Ta3NbAsP3 [Cm] | PET-OMat-S (machine-learned potential) | average volume per atom: 16 Å3/atom
Rh3AgGa2 [No. 10] | HISS | average volume per atom: 14 Å3/atom